1. tetragonal thallium indium diselenide (I4/mcm, No. 140): LAK heat of formation -0.73 eV/atom